Computed values

Task: estimate the AM05 result for tetragonal CuPd3 (P4/mmm).
Answer: computed band gap 0.00 eV

Task: estimate the r2SCAN-L result for rhombohedral InCdAsS (R3m) (+1.5% uniaxial strain along [0001], other dimensions held).
Answer: energy relative to the unstrained cell 1.539 meV/atom and uniaxial stress, positive in tension 1.513 GPa

Q: What does DFT (r2SCAN) give for FrK3Cl4 (Cmmm)?
A: The electron effective mass is 0.43 m_e.

Task: estimate the DFT (PBEsol) result for tetragonal CrVMoTaC2 (P4mm).
Answer: elastic constant C33 516.0 GPa, elastic constant C44 141.8 GPa, Poisson's ratio (Hill average) 0.256, longitudinal speed of sound in a polycrystal 7.151 km/s, transverse speed of sound in a polycrystal 4.097 km/s and elastic Debye temperature 604.9 K